DFT results

| Formula | Symmetry | Case | Method | Result |
|---|---|---|---|---|
| Sn₃ReS₈ | P-6m2, hexagonal | same cell size and shape as Mo₃ReS₈ | PBE+D3(BJ) | mean NN distance 2.488 angstrom; mean distance d_avg of the 6 nearest atoms from the Sn site 2.525 angstrom |
| MgCdSSe | Pmm2, orthorhombic | - | PET-OMat-S (machine-learned potential) | minimum optical phonon frequency ω_min at the Γ point (imaginary modes negative) 63.86 cm-1 |